Simulation summary

Task: estimate the one-shot HSE06 on r2SCAN+rVV10 orbitals and geometries result for a freestanding (001)-oriented Hf₀.₅Zr₀.₅O₂ thin film 4 cation layers thick, cut from the ferroelectric orthorhombic Pca2_1 phase (polar axis c, Hf and Zr in alternate planes, 1×2 cell, with 1 × (O²⁻ added on the positive face and O²⁻ taken off on the negative face) per 53 Å² cell) (remark: not checked against measurements; it may have no barrier to the lower form; only metastable; the k-mesh can miss a band edge).
Answer: ionization potential E_vac − E_VBM at the positively polarized surface 7.81 eV, χ (P⁺ surface) 3.12 eV and EA of the negatively polarized surface 3.39 eV

Q: What does one-shot HSE06 on r2SCAN+rVV10 orbitals and geometries give for a free-standing (110) slab of monoclinic (P21/c) HfO₂ with 8 cation layers (with 3 HCl taken up on each face per 38 Å² cell) (remark: this method missed its lab check; sensitive to the arrangement of H; the k-mesh can miss a band edge)?
A: The bulk-referenced ionization potential (average of the two surfaces) is 9.55 eV.

Q: What does one-shot HSE06 on r2SCAN+rVV10 orbitals and geometries give for a freestanding (111)-oriented ZrO₂ thin film 6 cation layers thick, cut from the ferroelectric orthorhombic Pca2_1 phase (polar axis c, with 1 × (OH⁻ added on the positive face and H⁺ added on the negative face), doped with 1 Ti for Zr per 46 Å² cell, dopants in the outermost cation layer at the polarization's negative face) (remark: not checked against measurements; sensitive to the arrangement of H; the k-mesh can miss a band edge)?
A: The ionization potential E_vac − E_VBM at the positively polarized surface is 7.29 eV, the IE of the P⁻ face is 6.97 eV, the χ (P⁺ surface) is 2.40 eV, the EA of the negatively polarized surface is 2.07 eV and the computed E_gap (counting any surface states) is 4.89 eV.

Task: estimate the r2SCAN+rVV10 result for a free-standing wurtzite (P6_3mc) ZnO(0001) slab with 7 cation layers (2×2 cell, with 2 × (OH⁻ added on the positive face and H⁺ added on the negative face) per 36 Å² cell) (remark: not checked against measurements; sensitive to the arrangement of H; the k-mesh can miss a band edge).
Answer: ionization potential E_vac − E_VBM at the positively polarized surface 4.25 eV, IE of the P⁻ face 4.67 eV, χ (P⁺ surface) 3.02 eV, EA of the negatively polarized surface 3.44 eV and computed E_gap (counting any surface states) 1.23 eV

Task: estimate the one-shot HSE06 on r2SCAN+rVV10 orbitals and geometries result for a freestanding (111)-oriented ZrO₂ thin film 6 cation layers thick, cut from the ferroelectric orthorhombic Pca2_1 phase (polar axis c, with 1 × (OH⁻ added on the positive face and H⁺ added on the negative face), doped with 2 Y for Zr and 1 O vacancy per 46 Å² cell, dopants in the outermost cation layer at the polarization's positive face) (remark: not checked against measurements; includes a lasting rearrangement of the host; sensitive to the arrangement of H; the k-mesh can miss a band edge).
Answer: ionization potential E_vac − E_VBM at the positively polarized surface 6.69 eV, IE of the P⁻ face 7.05 eV, χ (P⁺ surface) 1.19 eV, EA of the negatively polarized surface 1.55 eV and computed E_gap (counting any surface states) 5.51 eV